When AlLaPd2Zn (#119) is calculated with DFT-r2SCAN, the mean Bader basin volume V_Bader of La is 22.1 Å³, the mean Bader basin volume V_Bader of Pd is 25.5 Å³, the mean Bader basin volume V_Bader of Zn is 15.1 Å³ and the mean Bader basin volume V_Bader of Al is 10.0 Å³.